Calculated properties

At the rev-vdW-DF2//r2SCAN+rVV10 level, the removal of one surface atom as Rh(g) on bare Rh(111) following oxygen adsorption, 12.1 × 10¹⁴ cm⁻² O added (in-plane supercell area: 0.75 nm2) (remark: not checked against measurements; a rebuilt layer, which a real surface needn't reach; an upper bound; its electronic state is in doubt; r2SCAN+rVV10's magnetism here may be an artefact) shows a removal energy at the easiest site found, with any ligands taken from the surface of 7.15 eV.

According to r2SCAN+rVV10, a shorted capacitor of polar (Pca21) Hf0.5Zr0.5O2 (111) between Ru(0001) electrodes (6 cation planes thick, ordered alloy, hcp Ru strained to fit the film, single domain, polarization counted from cubic fluorite, with Ga in place of all the outermost cations and 1/2 O removed for each outermost cation at its top interface, at the top electrode) (remark: this method missed its lab check; an interface reacted; includes any change in the interface's bonding) has a Φn(P away from electrode) − Φn(P toward electrode) of -0.49 eV and an effective screening length λ of -0.061 Å.

At the r2SCAN+rVV10 level, the P(Se) defect in rhombohedral Bi₂Se₃ (R-3m, No. 166) (6c site, 3-fold coordinated by bismuth, average site–Bi distance 2.85 Å) shows a Bader charge of the P atom in charge state +5 of 0.37 e and a Bader charge of the P atom in charge state -1 of -0.67 e.

At the DD-PBE0 on HSE06 geometries level, an In(Hf)-Sn(Hf) pair in monoclinic HfO₂ (P2₁/c, No. 14) (charge 0, spin 1/2, about C1 symmetry, nucleus: Sn with 7 O at 2.03 to 2.44 Å, part of the defect, 5.22 Å from the atom with the most spin) (remark: a lower, rearranged state exists) shows a N↑ − N↓ in the atom's Voronoi cell of 0.000 electrons.

According to r²SCAN, an ordered alloy with Bi on 1 of 8 As sites in GaAs (F-43m, No. 216) (Ga₈As₇Bi (F-43m), uncharged cell, pure shear stress on (111) along [11-2], other stresses zero) has a relative volume change at 21% shear strain of -0.7 %, a relative volume change at 24.5% shear strain of -1.2 %, a relative volume change at 28% shear strain of -1.7 %, a relative volume change at 31.5% shear strain of -2.5 %, a relative volume change at 35% shear strain of -3.2 % and a relative volume change at 38.5% shear strain of -4.1 %.

At the r²SCAN level, interstitial F in amorphous InGaZnO4 (charge -1, as a fluoride ion, with F bonded to Zn at 2.01 Å, Zn at 2.10 Å, In at 2.27 Å) (remark: a learned potential made the glass) shows a highest defect-mode frequency in the harmonic, fixed-host approximation of 399 1/cm and a Bader effective charge of that F of -0.80 e.

According to LAK on r2SCAN geometries, an O atom (bonded to 3 Ga at 1.85 to 1.94 Å) in amorphous indium gallium zinc oxide with an atomic ratio of In:Ga:Zn = 1:4:1 (non-defective cell, melt-quench realization 5) (remark: such values missed their lab check; a learned potential made the glass) has a ¹⁷O quadrupolar coupling constant C_Q of 3.78 MHz.

According to r2SCAN-D4/SMD//B3LYP-D4 with 12 explicit outer waters, the dissociation step [Ru(C₂H₃O₂)₂(H₂O)₄]⁺ = [Ru(C₂H₃O₂)₂(OH)(H₂O)₃] + H⁺ (aqueous) (ligand, in any protonation state: acetate) (remark: the same calculation in ωB97M-V/SMD missed its lab check; the method's mean absolute error on like measurements is 2.6 log units) has a pKa value at 25 °C of 1.4.

According to r²SCAN, a Ga atom (bonded to 4 O; 2.76 Å from the defect) at an O vacancy holding one H (charge +1; as H on metal; the missing O was bonded to 1 Ga and 3 Zn; nearest metals Ga at 1.9 Å, Zn at 2.1 Å, Zn at 2.7 Å, Ga at 2.8 Å and Zn at 3.1 Å) in gallium zinc oxide (amorphous, 1 Ga per 1 Zn) (remark: not checked against measurements; a learned potential made the glass; without the cell's charged background, about 0.2 eV higher per unit of positive charge; with the core hole its sign may differ) has an initial-state Ga 1s core-level binding energy shift relative to the Ga average in the defect-free film of -0.01 eV and a Ga 1s BE shift (initial state only, same atom, defective minus pristine) of 0.06 eV.

According to HISS, an O vacancy near the interface of HfO2 on Ge(001) (0.2 Å into the amorphous HfO2 from interface 2, the lower (001) face of Ge against HfO2, at a site bonded to 2 Ge + 1 Hf, Fermi level at the VBM of Ge, against O2 molecules) (remark: one site in one model; includes a wider rearrangement of the stack; not checked against measurements) has an E_form(q = 0) of 2.81 eV.

According to HSE06 ΔSCF on r2SCAN+rVV10 geometries, a surface Ga atom (bonded to 3 As, and to N of the adsorbate; 0.6 Å below the adsorbate-free surface's top heavy atom) beside intact adsorbed N2H4 on clean In₀.₅Ga₀.₅As(110) (at a coverage of 0.69/nm²) (remark: its lab check passed, but had no case like this; the alloy is an ordered stand-in) has a Ga 2p3/2 relative binding energy (substrate line set to zero) of -0.02 eV.

At the HSE06 on r2SCAN geometries level, AlAs (F-43m) with Te on 3.12% of the As sites (6.8×10²⁰ cm⁻³) (periodic array of neutral dopants, at the undoped r2SCAN lattice, no spin-orbit coupling) (remark: this method missed its lab check) shows a calculated change in Eg with doping (host-like valence edge to host-like conduction edge) of -0.023 eV.

At the HSE06-D3//r2SCAN+rVV10 level, CH₄ on H-terminated GaN(0001) with 0.75 ML H relative to the top-layer Ga atoms (0.95 intact molecules per nm²) (remark: not checked against measurements; the slab has an unscreened polarization field) shows an energy of adsorption, negative when adsorption is favorable of -0.38 eV.

According to rev-vdW-DF2, SiCl₂ adsorbed on a silicon-terminated Mo₃Si(110) slab precovered with 8.9 carbon atoms per nm² (periodic surface cell of 1.35 square nanometres) (remark: this method missed its lab check on clean surfaces; the surface itself rearranges; an adsorbed state may be short-lived; may include a further rebuilding of the surface) has an Ead (negative = bound) of -2.01 eV and a ΔΔE_ads vs. clean surface (positive = weaker binding) of 0.37 eV.

At the r²SCAN level, an O atom (neighbours Zn at 1.94 Å (which has 3 O), Zn at 1.97 Å (4 O), Zn at 1.99 Å (3 O), Zn at 2.03 Å (4 O); 2.61 Å from the defect) at an O vacancy (charge 0; the missing O was bonded to 2 In and 2 Zn; nearest metals In at 1.7 Å, Zn at 1.7 Å, In at 2.4 Å, Zn at 2.7 Å and Zn at 3.1 Å) in amorphous indium gallium zinc oxide with an atomic ratio of In:Ga:Zn = 5:1:6 (remark: not checked against measurements; a learned potential made the glass; with the core hole its sign may differ) shows an initial-state O 1s core-level binding energy shift relative to the O average in the defect-free film of 0.52 eV and an O 1s BE shift (initial state only, same atom, defective minus pristine) of 0.49 eV.

At the optB88-vdW on rev-vdW-DF2 geometries level, an ordered monolayer of the carboxylic acid C7H5F9O2 (R-COOH → RCOO* + ½ H2, R = 1H,1H,2H,2H-perfluorohexyl) on bare (0001)-oriented cobalt surface (grafting density 3.81 molecules/nm², 2 per simulation cell) (remark: not checked against measurements) shows a reaction energy per molecule relative to the uncoated surface and gas-phase molecules (negative = favorable) of -1.78 eV.

At the ωB97M-V//ωB97X-D3(BJ) level, the gas-phase dissociation YCl3(py)⁻ → YCl2(py) + Cl⁻ (py: pyridine) (remark: not checked against measurements) shows a dissociation energy (T = 0 K) of 3.08 eV.

At the LAK on r2SCAN geometries level, a Zn atom (bonded to 4 O; 3.86 Å from the defect) at interstitial H (charge +1; as a hydroxyl; nearest metals In at 2.6 Å, In at 2.7 Å, In at 2.8 Å, In at 2.9 Å and Ga at 3.1 Å) in amorphous indium gallium zinc oxide with an atomic ratio of In:Ga:Zn = 4:2:3 (remark: such values missed their lab check; a learned potential made the glass) shows a zinc-67 quadrupolar coupling C_Q of 9.2 MHz.

At the r²SCAN level, vacancy-assisted Bi migration in TaN (P-6m2, No. 187) (substitutional on the N site, paired with a N vacancy, chemical potentials limited by the elemental phases or spontaneous vacancy formation, competing compounds neglected) (remark: this method missed its lab check; a structure wasn't relaxed in its final electronic state; diffusion in real samples may be far faster) shows a Q with thermal equilibrium vacancies (Ta-rich limit) of 6.65 eV and a Q with thermal equilibrium vacancies (N-rich limit) of 9.30 eV.

At the PBEsol level, a gold adatom on molybdenum (100) (remark: the same calculation in r2SCAN+rVV10 missed its lab check on barriers; a lower route may have been missed) shows a lowest hopping diffusion barrier of 0.528 eV and a hopping diffusion barrier along the second easiest direction of 0.574 eV.

According to RPBE on rescaled r2SCAN geometries, a free-standing 0.74 nm diameter [10-10] nanowire of Pd₂Al₃ (P-3m1, No. 164) (Al₁₂Pd₈ per period, 20 atoms in total) (remark: not checked against measurements; partly reconstructed from the ideal cut; a lower structure may have been missed) has an E − E_bulk per atom at 0 K of 0.702 eV/atom and an excess energy per unit nominal surface area at 0 K of 1.28 J m⁻².

According to r²SCAN, an O vacancy with 2 N in place of 2 O beside it near the interface of orthorhombic HfO2(100) on amorphous SiO2 (0.3 Å from interface 1, on the orthorhombic HfO₂ side) (remark: one site in one model; a metastable level in HSE06; includes a wider rearrangement of the stack; the same calculation in HSE06 missed its lab check) has a (+3/+2) charge transition level above the VBM of orthorhombic HfO₂ of 1.12 eV.

According to optB88-vdW on rev-vdW-DF2 geometries, an ordered monolayer of the phosphonic acid C18H39O3P (R-PO(OH)2 → RPO3* + H2, R = octadecyl) on bare (111)-oriented iridium surface (remark: this kind of calculation missed its lab check) has a most stable coverage by energy per molecule (among 3.93, 4.49 and 5.24) of 4.49 molecules/nm².

According to r2SCAN+rVV10 with HSE06 band edges, the Bi(Se) defect in 2H-MoSe₂ (P6₃/mmc, No. 194) (remark: spin-orbit coupling matters here, and is left out; this method missed its lab check) has a charge-state transition level (0/1-) referenced to the VBM of 0.31 eV and a charge-state transition level (0/1-) under the CBM of 1.08 eV.

At the HSE06 level, a defect pair of Si-site P and Si-site vanadium in 4H-SiC (P6₃mc, No. 186) (4H polytype, charge +1, spin 1/2, on the quasi-cubic site of Si and the quasi-cubic site of Si, about C1 symmetry, nucleus: C with 3 Si at 1.87 to 1.89 Å and 1 V at 1.95 Å, 1.95 Å from the atom with the most spin) shows a ¹³C isotropic hyperfine parameter a_iso of -19.2 MHz, a dipolar part of the ¹³C hyperfine interaction, (A∥ − A_iso)/2 of 1.02 MHz, a N↑ − N↓ in the atom's Voronoi cell of -0.024 electrons, a net s-electron spin within the atom's projector augmented-wave sphere of -0.003 electrons and a net p-electron spin within the atom's projector augmented-wave sphere of -0.023 electrons.

At the transition-state theory on rev-vdW-DF2//r2SCAN+rVV10 level, the reaction TiCl3* → TiCl2* + Cl* (further dissociation; following TiCl4 → TiCl3* + Cl*; the grafted Ti is bonded to two Ge of the surface) on bare Ge(100), with buckled dimers (p(2×2)) (1.28 nm² cell) (remark: not checked against measurements; a spin crossing wasn't calculated) shows a log10 k (k in s⁻¹) at 100 °C of -9.3, a log10 k (k in s⁻¹) at 200 °C of -4.8, a log10 k (k in s⁻¹) at 300 °C of -1.8 and a log10 k (k in s⁻¹) at 400 °C of 0.3.

At the rev-vdW-DF2 level, the band of the Si-H stretch of SiH bonded to three Si (one mode per cell) at the reacting site before the step Cl* + H* → HCl(g) (at two top atoms that face each other across a trough (Ge-Cl and Ge-H)) on Si(110) slab with H atoms on the remaining surface sites (slab model with a cell area of 1.3 nm²) shows a harmonic vibrational wavenumber ν̃ of 2105 1/cm.

According to HSE06, an O vacancy with added 2 F near the interface of SiO2 on Si0.75Ge0.25(110) strained to Si (0.3 Å into the a-SiO₂ from interface 1) (remark: one site in one model; not checked against measurements) has an energy change upon passivation, with atoms supplied by or released as F₂ molecules and the Fermi energy at the center of the Si₀.₇₅Ge₀.₂₅ bandgap (negative when exothermic) of -8.02 eV and a passivation reaction energy (negative if exothermic) from 2 HF, releasing H2 (Fermi level at mid-gap of Si0.75Ge0.25) of -2.21 eV.

At the r²SCAN level, an ordered alloy with Ga on 1 of 8 In sites in InP (F-43m, No. 216) (F-43m In₇GaP₈ cell, zero net charge, [111] tensile loading, transverse and shear stresses relaxed) shows a transverse strain perpendicular to the loading direction and to [1-10] at 1% tensile strain of -0.2 %, a transverse strain perpendicular to the loading direction and to [1-10] at 2.5% tensile strain of -0.5 %, a transverse strain perpendicular to the loading direction and to [1-10] at 5% tensile strain of -1.0 %, a transverse strain perpendicular to the loading direction and to [1-10] at 7.5% tensile strain of -1.4 %, a transverse strain perpendicular to the loading direction and to [1-10] at 10% tensile strain of -1.6 % and a transverse strain perpendicular to the loading direction and to [1-10] at 12.5% tensile strain of -1.9 %.

At the HSE06 level, V_Ga near the Al₂SiO₅/GaN(0001) interface (6.1 Å deep in GaN from interface 1, the Ga-polar (0001) face of GaN in contact with Al₂SiO₅, 4-fold N coordinated) (remark: one site in one model; this method missed its lab check) shows a Franck–Condon (vertical) charge transition level, -1 → -2, above the GaN valence band edge of 2.40 eV, a structural relaxation energy after vertical charging, q = -1 to q = -2 of 0.65 eV, a Franck–Condon (vertical) charge transition level, -2 → -1, above the GaN valence band edge of 1.17 eV, a structural relaxation energy after vertical charging, q = -2 to q = -1 of 0.58 eV and a mass-weighted atomic displacement on charge capture or emission, ΔQ (-1/-2) of 2.1 amu^½ Å.

According to rev-vdW-DF2//r2SCAN+rVV10, the etch step *OH + *OH → *O + H2O(g) (H2O forming from OH and a neighbouring OH; once the site has reacted with 2 HCl) on clean RuO₂(110) (in-plane supercell area: 1.18 nm2) (remark: not checked against measurements; a better way to the gas may need less; its electronic state is in doubt; r2SCAN+rVV10's magnetism here may be an artefact; the initial surface may have a lower form) has a largest cumulative energy rise from any state to a later one on the reaction and desorption pathway of 2.79 eV.

According to harmonic transition-state theory on optB88-vdW//rev-vdW-DF2, AlH(CH₃)* → AlH* + CH₃* on the Al/Cu-terminated θ-CuAl₂(101) surface (remark: the same calculation in rev-vdW-DF2 missed its lab check on barriers) has a log10 kf(200 °C) in s⁻¹ of 4.4, a log10 kf(300 °C) in s⁻¹ of 5.8, a log10 kf(400 °C) in s⁻¹ of 6.8 and a log10 of the backward rate constant in site⁻¹ s⁻¹ at 300 °C and unit coverages of 8.1.